{"compound": "CO2", "space_group": "C2/c", "method": "DFT-PBE", "⟨d⟩ from the C site to its 4 NNs [angstrom]": 1.398}